First-principles data

adsorbed CH3CHCH on Mo(321) was studied in optB88-vdW//rev-vdW-DF2 (remark: the same calculation in rev-vdW-DF2 missed its lab check; some starts fell apart, so it may be short-lived), where its formation energy referenced to gas-phase CH4 and H2 equals 1.52 eV.

Within r2SCAN on r2SCAN+rVV10 geometries, V-doped 2H-MoS2 (P63/mmc) with 4.17% of Mo sites substituted (7.7×10²⁰ cm⁻³) (layered bulk, periodic dopants (q = 0), undoped r2SCAN+rVV10 cell, w/o SOC) (remark: not checked against measurements) is found to have a number of mobile holes per impurity atom of 1.

the gas-phase reaction V(tBu)4 → VH(tBu)3 + Me2C=CH2 was studied in r2SCAN-D4//PBE0-D3(BJ) (remark: not checked against measurements), where its reaction enthalpy ΔHr at T = 298 K equals 77.4 kJ mol⁻¹.

the oxidative addition reaction RhH(CO)3 + HCl → RhH2Cl(CO)3 in the gas phase was studied in ωB97M-V//ωB97X-D3(BJ), where its Eckart tunnelling correction κ for the highest-energy TS at 100 °C equals 1.5, its Eckart tunnelling correction κ for the highest-energy TS at 200 °C equals 1.3, its Eckart tunnelling correction κ for the highest-energy TS at 300 °C equals 1.2 and its Eckart tunnelling correction κ for the highest-energy TS at 400 °C equals 1.1.